Within LAK, Y₂MgCaO₈ (No. 8) (remark: doubtful: it includes the strain energy of another functional's geometry) is found to have an energy of mixing from CaYO4 and MgYO4 in the Cm structure of -5.481 meV/atom.